Q: What does PBEsol + Landauer transport give for the Zn-decorated Σ13 [001](320) symmetrical tilt boundary in fcc copper (substitutional at Cu site, 1.45 solute atoms/nm²) (remark: the same calculation in r2SCAN missed its lab check on pure metals' clean boundaries; may not be converged)?
A: The impurity-induced excess boundary resistance (resistance × area) is -0.006 fΩ m², the areal resistance is 0.110 fΩ m², the ⟨R⟩, average electron reflection probability is 11.4 % and the Landauer conductance divided by cross-sectional area is 1.034 ×10¹⁵ S/m².

Q: What does PBEsol + Landauer transport give for C at the asymmetric 35.4° grain boundary (1 -4 1)/(-11 -4 5) (Σ27) in bcc Mo (lowest arrangement found, 3.17 solute atoms per nm²) (remark: the same calculation in r2SCAN missed its lab check on pure metals' clean boundaries; the solute changed the boundary's structure)?
A: The impurity-induced excess boundary resistance (resistance × area) is 0.101 fΩ m², the areal resistance is 1.01 fΩ m², the average reflection probability R for electrons incident from the (1 -4 1) grain is 56.3 %, the average reflection probability R for electrons incident from the (-11 -4 5) grain is 55.7 % and the Landauer conductance divided by cross-sectional area is 0.5544 ×10¹⁵ S/m².

Q: What does LAK + Landauer transport give for Ag impurity at the hcp Ru (10-12)[1-210] symmetric tilt GB (substitutional at Ru site, 5.84 solute atoms/nm²) (remark: the same calculation in r2SCAN missed its lab check on pure metals' clean boundaries; may not be converged)?
A: The impurity-induced excess boundary resistance (resistance × area) is 0.325 fΩ m², the areal resistance is 0.875 fΩ m², the ⟨R⟩, average electron reflection probability is 60.5 % and the Landauer conductance divided by cross-sectional area is 0.6908 ×10¹⁵ S/m².

Q: What does LAK + Landauer transport give for substitutional Cu on Ni sites at the Σ3 (111)[1-10] STGB in CsCl-structured NiAl (number of solute atoms per unit GB area = 7.04 nm⁻²) (remark: the same calculation in r2SCAN missed its lab check on pure metals' clean boundaries; may not be converged)?
A: The impurity-induced excess boundary resistance (resistance × area) is 0.082 fΩ m², the areal resistance is 0.800 fΩ m², the ⟨R⟩, average electron reflection probability is 46.3 % and the Landauer conductance divided by cross-sectional area is 0.5790 ×10¹⁵ S/m².

Q: What does r²SCAN + Landauer transport give for Si solute at the Σ9 (221)[1-10] STGB in fcc Rh (substitutional at Rh site, 4.62 solute atoms/nm²) (remark: this method missed its lab check on pure metals' clean boundaries; may not be converged)?
A: The impurity-induced excess boundary resistance (resistance × area) is 0.158 fΩ m², the areal resistance is 0.562 fΩ m², the ⟨R⟩, average electron reflection probability is 55.9 % and the Landauer conductance divided by cross-sectional area is 0.9955 ×10¹⁵ S/m².

Task: estimate the PBEsol + Landauer transport result for Ru substituting for Al at the asymmetric 52.2° grain boundary (3 -4 0)/(2 -11 10) (Σ75) in CsCl-type RuAl (lowest arrangement found, 3.0 antisite atoms per nm²) (remark: the same calculation in r2SCAN missed its lab check on pure metals' clean boundaries; includes any change in the boundary's own structure; without spin, though a magnetic state lies lower).
Answer: impurity-induced excess boundary resistance (resistance × area) 0.211 fΩ m²